First-principles data

initially bare (10-10)-oriented AlN after a surface uptake of 9.7 × 10¹⁴ HCl/cm², removal of one surface atom as NH3(g), 0.93 nm² supercell / r2SCAN+rVV10 (remark: not checked against measurements; a rebuilt layer, which a real surface needn't reach; an upper bound) / removal energy (at the easiest site found, with any ligands taken from the surface) 4.64 eV
CoSi2(111) with Si–Co–Si trilayer termination and 16.4 O atoms nm⁻² adsorbed on the initially clean surface, removal of one surface atom as SiO(g), 1.10 nm² supercell / rev-vdW-DF2//r2SCAN+rVV10 (remark: not checked against measurements; a rebuilt layer, which a real surface needn't reach; an upper bound; r2SCAN+rVV10's magnetism here may be an artefact; the slab may be too thin) / removal energy (at the easiest site found, with any ligands taken from the surface) 4.60 eV
HBr/a-InGaZnO4 (coverage 6.0 nm⁻², clean starting surface), removal of one surface atom as ZnBr2(g), 1.16 nm² supercell / RPBE//r2SCAN+rVV10 (remark: not checked against measurements; a rebuilt layer, which a real surface needn't reach; an upper bound; one patch of a glass that a learned potential made) / removal energy (at the easiest site found, with any ligands taken from the surface) 0.23 eV
initially bare Nb(110), after adsorbing 4.3 F per nm², removal of one surface atom as Nb(g), 0.92 nm² cell / rev-vdW-DF2//r2SCAN+rVV10 (remark: not checked against measurements; an upper bound) / removal energy (at the easiest site found, with any ligands taken from the surface) 8.31 eV
Ge(111), H-capped at every top Ge atom, with F in place of 7.2 H per nm², removal of one surface atom as GeF(g), 1.25 nm² supercell / RPBE//r2SCAN+rVV10 (remark: not checked against measurements; an upper bound) / removal energy (at the easiest site found, with any ligands taken from the surface) 2.77 eV
GaN(0001), with NH2 on three in four of the top Ga atoms and NH3 on the rest, after adsorbing 1.0 HF per nm², removal of one surface atom as NH3(g), 1.05 nm² cell / HSE06//r2SCAN+rVV10 (remark: not checked against measurements; an upper bound; the polar slab has an unscreened field) / removal energy (at the easiest site found, with any ligands taken from the surface) 0.17 eV
ZrN(100), initially unterminated, after 4.8 N/nm² were exchanged for 3 Cl each, removal of one surface atom as ZrCl4(g), 0.84 nm² supercell / RPBE//r2SCAN+rVV10 (remark: not checked against measurements; a rebuilt layer, which a real surface needn't reach; an upper bound) / removal energy (at the easiest site found, with any ligands taken from the surface) -0.55 eV
(110) face of W carrying half a monolayer of O adatoms in threefold hollows with 2×1 periodicity, following adsorptive uptake of 10.6 F per nm², removal of one surface atom as WO2F2(g), 1.13 nm² supercell / RPBE//r2SCAN+rVV10 (remark: not checked against measurements; a rebuilt layer, which a real surface needn't reach; an upper bound) / removal energy (at the easiest site found, with any ligands taken from the surface) 2.36 eV
initially bare cubic TaN(100), after replacing 2.6 N per nm² by 3 Cl each, removal of one surface atom as TaCl(g), 0.77 nm² cell / RPBE//r2SCAN+rVV10 (remark: not checked against measurements; an upper bound; r2SCAN+rVV10's magnetism here may be an artefact; the starting surface has a lower form) / removal energy (at the easiest site found, with any ligands taken from the surface) 6.29 eV
HBr-adsorbed α-quartz SiO2(0001) (7.0 molecules/nm², initially bare with Si–O–Si termination), removal of one surface atom as H2O(g), 1.44 nm² supercell / rev-vdW-DF2//r2SCAN+rVV10 (remark: not checked against measurements; a rebuilt layer, which a real surface needn't reach; an upper bound) / removal energy (at the easiest site found, with any ligands taken from the surface) 0.85 eV
bare SrO-terminated tetragonal SrTiO3(001) after adsorption of 2.5 HF per nm², removal of one surface atom as H2O(g), 1.21 nm² supercell / r2SCAN+rVV10 (remark: not checked against measurements; an upper bound) / removal energy (at the easiest site found, with any ligands taken from the surface) 1.85 eV
initially bare α-Al2O3(0001), after adsorbing 7.3 HBr per nm², removal of one surface atom as AlBr3(g), 1.37 nm² cell / r2SCAN+rVV10 (remark: not checked against measurements; a rebuilt layer, which a real surface needn't reach; an upper bound) / removal energy (at the easiest site found, with any ligands taken from the surface) 1.04 eV